Within DFT-r2SCAN, an In atom (neighbours O at 2.03, 2.13, 2.15, 2.15 and 2.17 Å; nearest metal Ga at 2.93 Å; 2.33 Å from the defect) at an O vacancy (charge +1; the missing O was bonded to 3 In and 1 Ga; nearest metals In at 2.1 Å, In at 2.2 Å, In at 2.3 Å, Ga at 2.3 Å and Ga at 3.3 Å) in InGaZnO4 in the amorphous phase (remark: a learned potential made the glass; it may ionize in a larger cell; this form is never the stable one in HSE06) is found to have a s-orbital spin population in the atom's PAW sphere of 0.008 electrons, a p-orbital spin population in the atom's PAW sphere of 0.004 electrons and a net spin of d character in the atom's projector augmented-wave sphere of 0.002 electrons.